DFT results

With LAK with a full core hole on r2SCAN geometries, we obtain for an O atom (neighbours In at 2.03 Å (which has 5 O), In at 2.04 Å (5 O), In at 2.36 Å (6 O); 3.99 Å from the defect) at an O vacancy (charge 0; the missing O was bonded to 1 In, 1 Ga and 2 Zn; nearest metals In at 1.6 Å, Zn at 1.8 Å, Ga at 2.3 Å, Zn at 2.8 Å and Ga at 3.4 Å) in amorphous InGaZnO4 (cooled at 270 K/ps) (1 eV broadening, energy scale calibrated to ZnO's measured peak) (remark: such values missed their lab check; a learned potential made the glass) an E_onset (O K-edge, σ = 0.25 Mb) of 530.86 eV, a center of mass of the O K-edge XAS spectrum between 528 and 548 eV of 538.36 eV, an O K-edge XAS peak position (1st of 3 peaks) of 532.5 eV, a hν at the 2nd of 3 O K-edge absorption maxima of 537.5 eV and an oxygen K-edge NEXAFS peak position (3rd peak out of 3) of 544.0 eV.